| Formula | Space group | Theory | Result |
|---|---|---|---|
| SmCo4B4 | P42/n | r²SCAN | maximum atomic-sphere spin moment excluding 4f moments 0.47 Bohr magnetons |
| Dy5CoSb2 | Pnma | r2SCAN+rVV10 | maximum atomic-sphere spin moment excluding 4f moments 0.69 Bohr magnetons; ΔE (lowest non-altermagnetic order minus lowest altermagnetic order) -7.3 meV per magnetic atom |